First-principles data

Compound & Symmetry & Method & Result \\
\hline
AuInS2 & Pnma & r2SCAN+rVV10 & mean Au Bader volume 28.2 Å3; mean In Bader volume 17.4 Å3; mean S Bader volume 25.7 Å3 \\
monoclinic Ti$_{2}$NiTe$_{4}$ & C2/m, #12 & r²SCAN & mean Ni Bader volume 12.9 Å3; mean Ti Bader volume 11.3 Å3; mean Te Bader volume 32.0 Å3 \\
monoclinic GaScLa$_{2}$O$_{6}$ & P2$_{1}$/c, #14 & r²SCAN & V/N 12.6 Å3/atom \\
monoclinic Ni$_{3}$BaSb$_{2}$ & C2/m, #12 & r²SCAN & number of 5p electrons per antimony atom in filled states 4.0; occupied Sb 5p band centre relative to E$_{F}$ -3.52 eV \\
orthorhombic silicon monosulfide (SiS) & Cmc2$_{1}$, #36 & GW (G0W0 from r2SCAN) & calculated E$_{g}$ 1.17 eV \\
tetragonal EuBa$_{2}$O$_{4}$ & I4/mmm, #139 & r²SCAN & net spin moment 0.71 μB/atom \\
hexagonal Al$_{3}$CoTi$_{3}$Si$_{2}$ & P-62m, #189 & r²SCAN & Fermi-level DOS projected onto Ti 3d orbitals (per eV per Ti atom) 1.10; Fermi-level DOS projected onto Co 3d orbitals (per eV per Co atom) 0.54; Fermi-level DOS projected onto Al 3p orbitals (per eV per Al atom) 0.13; Fermi-level DOS projected onto Si 3p orbitals (per eV per Si atom) 0.068 \\
monoclinic GaBaH$_{4}$I & C2/m, #12 & HSE & calculated smallest direct gap 4.18 eV; bandgap calculated with spin–orbit coupling (SOC) 3.90 eV; calculated SOC-corrected minimum direct gap 4.02 eV \\